Simulation summary

Stillinger-Weber (force field) gives a 2D slab of WSSe (+1.5% uniaxial strain along a shortest lattice vector) an E(ε) − E(0) of 2.514 meV/atom and a uniaxial stress (tension positive) of 1.782 N/m.
PBEsol predicts that BaSrZr2O6 [P4/mmm] (+3.6% biaxial strain in the (001) plane) has an E(ε) − E(0) of 37.97 meV/atom and a mean in-plane stress σ∥ (positive = tensile) of 11.14 GPa.
PET-OMat-S (machine-learned potential) gives a 2D slab of TiHf2Se6 (+2% uniaxial strain in its plane, at right angles to a shortest lattice vector, other dimensions held) an E(ε) − E(0) of 3.013 meV/atom and a uniaxial stress (tension positive) of 1.209 N/m.
PET-OMat-S (machine-learned potential) gives Co8NbTi3 [P-4m2, No. 115] (+1% uniaxial strain along [110]) an E(ε) − E(0) of 0.806 meV/atom and a σ (uniaxial, tension positive) of 2.086 GPa.
MACE-MPA-0 (machine-learned potential) gives Ni3Cu3Sn2 [Pmm2] (+0.5% uniaxial strain along [001]) an E(ε) − E(0) of 0.122 meV/atom and a σ (uniaxial, tension positive) of 0.580 GPa.
PET-OMat-S (machine-learned potential) gives Zr2CaBaO6 [Imm2, No. 44] (-2.25% uniaxial strain along [100], other dimensions held) an E(ε) − E(0) of 6.010 meV/atom and a σ (uniaxial, tension positive) of -6.098 GPa.
MACE-MPA-0 (machine-learned potential) gives CuCo7Ta4 [C2/m, No. 12] (-0.5% biaxial strain in the (100) plane) an E(ε) − E(0) of 0.725 meV/atom and a mean in-plane stress σ∥ (positive = tensile) of -1.822 GPa.
PET-MAD-S 1.6 (machine-learned potential) gives CsCl-type RuSi (-2% uniaxial strain along [110]) an E(ε) − E(0) of 5.003 meV/atom and a σ (uniaxial, tension positive) of -6.538 GPa.
PBEsol gives HfSi3CGe3 [Pmm2, No. 25] (-1% biaxial strain in the (100) plane) an E(ε) − E(0) of 2.058 meV/atom and a mean in-plane stress σ∥ (positive = tensile) of -1.703 GPa.
SevenNet-0 (machine-learned potential) predicts that a 2D slab of SbNbC2 (+2.4% uniaxial strain in its plane, at right angles to a shortest lattice vector) has an E(ε) − E(0) of 3.073 meV/atom and a uniaxial stress (tension positive) of 1.573 N/m.
MACE-MPA-0+D3(BJ) (machine-learned potential) predicts that a 2D slab of LiSbSe2 (+1% biaxial strain in its plane) has an E(ε) − E(0) of 1.494 meV/atom and a mean in-plane 2D stress (positive = tensile) of 1.203 N/m.
rev-vdW-DF2 gives a 2D slab of GeSb2Se4 (+0.75% biaxial strain in its plane) an E(ε) − E(0) of 0.753 meV/atom and a mean in-plane 2D stress (positive = tensile) of 0.761 N/m.
PBE+D3(BJ) gives CrMoO5S [Pm, No. 6] (-1.5% biaxial strain in the (001) plane, other dimensions held) an E(ε) − E(0) of 2.128 meV/atom and a mean in-plane stress σ∥ (positive = tensile) of -1.341 GPa.
CHGNet 0.3.0 (machine-learned potential) gives InAl2P3 [Cmc21] (-2.25% biaxial strain in the (001) plane) an E(ε) − E(0) of 4.074 meV/atom and a mean in-plane stress σ∥ (positive = tensile) of -1.484 GPa.
LDA predicts that Fe2BaS4 [I4/m, No. 87] (-1% uniaxial strain along [001]) has an E(ε) − E(0) of 1.273 meV/atom and a σ (uniaxial, tension positive) of -2.035 GPa.
SevenNet-l3i5+D3(BJ) (machine-learned potential) gives BaSrLaRuO6 [R3] (-4.5% biaxial strain in the (0001) plane, other dimensions held) an E(ε) − E(0) of 64.92 meV/atom and a mean in-plane stress σ∥ (positive = tensile) of -16.75 GPa.
LDA gives Sc2Ge2Te5 [P-3m1, No. 164] (+2% uniaxial strain along [1-100]) (remark: doubtful: it includes the strain energy of another functional's geometry) an E(ε) − E(0) of 7.295 meV/atom.
PBE+D3(BJ) gives Ga2Al2Sb3P [P3m1] (+3% biaxial strain in the (0001) plane) (remark: doubtful: it includes the strain energy of another functional's geometry) an E(ε) − E(0) of 12.95 meV/atom.
MACE-MPA-0 (machine-learned potential) predicts that Hf2CoPt3Si4 [P-4m2] (+4.5% biaxial strain in the (001) plane, other dimensions held) has an E(ε) − E(0) of 58.42 meV/atom and a mean in-plane stress σ∥ (positive = tensile) of 11.88 GPa.
PBEsol predicts that CuTi [P-6m2, No. 187] (-2.4% biaxial strain in the (0001) plane, other dimensions held) (remark: doubtful) has an E(ε) − E(0) of 15.94 meV/atom.
LDA predicts that Cd8S7Se [P3m1, No. 156] (+4.5% uniaxial strain along [1-100], other dimensions held) (remark: doubtful) has an E(ε) − E(0) of 13.58 meV/atom.
EAM (force field) gives NiPtCoFe [Pmmm, No. 47] (+1.5% biaxial strain in the (001) plane, other dimensions held) an E(ε) − E(0) of 6.031 meV/atom and a mean in-plane stress σ∥ (positive = tensile) of 5.316 GPa.
PBE+D3(BJ) predicts that SnTiS4 [P3m1, No. 156] (-2.25% uniaxial strain along [11-20]) has an E(ε) − E(0) of 4.552 meV/atom and a σ (uniaxial, tension positive) of -3.094 GPa.
LDA gives GaInN2 [P-4m2, No. 115] (+1% biaxial strain in the (001) plane, other dimensions held) an E(ε) − E(0) of 2.906 meV/atom and a mean in-plane stress σ∥ (positive = tensile) of 3.465 GPa.
PET-OMat-S (machine-learned potential) gives MoWN3F3 [Cm, No. 8] (+2.4% biaxial strain in the (100) plane) an E(ε) − E(0) of 12.07 meV/atom and a mean in-plane stress σ∥ (positive = tensile) of 4.561 GPa.
GFN1-xTB (tight binding) predicts that Ga2SiO5 [Pnma] (-3% biaxial strain in the (010) plane, other dimensions held) has an E(ε) − E(0) of 15.69 meV/atom and a mean in-plane stress σ∥ (positive = tensile) of -7.404 GPa.
PBE gives Ge3SiO8 [P2, No. 3] (+4.5% uniaxial strain along [100]) an E(ε) − E(0) of 16.47 meV/atom and a σ (uniaxial, tension positive) of 13.27 GPa.
PET-OMAD-S (machine-learned potential) gives GaAl2N3 [Cm] (-1.5% biaxial strain in the (010) plane) an E(ε) − E(0) of 5.803 meV/atom and a mean in-plane stress σ∥ (positive = tensile) of -5.706 GPa.
SevenNet-0 (machine-learned potential) predicts that SnCu3Ni3Li [Amm2, No. 38] (-2.4% biaxial strain in the (100) plane) has an E(ε) − E(0) of 10.53 meV/atom and a mean in-plane stress σ∥ (positive = tensile) of -6.132 GPa.
LAK predicts that 2H-SiC [P63mc] (-1.5% biaxial strain in the (0001) plane) has an E(ε) − E(0) of 9.623 meV/atom and a mean in-plane stress σ∥ (positive = tensile) of -10.04 GPa.
PET-OMat-S (machine-learned potential) predicts that Ni3CoB2 [Fmm2, No. 42] (+3% uniaxial strain along [001]) has an E(ε) − E(0) of 7.354 meV/atom and a σ (uniaxial, tension positive) of 8.893 GPa.
PBE gives AlGaP2 [P-4m2, No. 115] (+0.5% biaxial strain in the (001) plane) an E(ε) − E(0) of 0.376 meV/atom and a mean in-plane stress σ∥ (positive = tensile) of 0.647 GPa.